DFT results

At the GFN1-xTB (tight binding) level, InGa$_2$N$_3$ (indium gallium nitride) [I$\bar{4}$m2] (+1.5% uniaxial strain along [001]) shows a cell volume per atom of 14 Å³ per atom.

According to revTPSS, Cd2Be2S3Se [Amm2] (at 10 GPa) has a cell volume per atom of 18 Å³ per atom.